Computed values

compound & space group & method & net moment [μB per atom] \\
\hline
Nb₄Bi₄PbBaO₁₈ & No. 38 & r²SCAN & 0.00 \\
LiMnBO3 & P-6 & r2SCAN+U & 0.00 \\
InBa₂NaO₄ & No. 123 & r²SCAN & 0.00 \\
SnHgLi₂Se₄ & No. 7 & r2SCAN+rVV10 & 0.00 \\
W₂CoYO₈ & No. 7 & r2SCAN+U & 0.25 \\
ZnSrAsF & No. 129 & HSE06 & 0.00 \\
Ru₂LaAsN & No. 63 & r²SCAN & 0.00 \\
Cr₂LaKO₈ & No. 14 & r2SCANh & 0.00 \\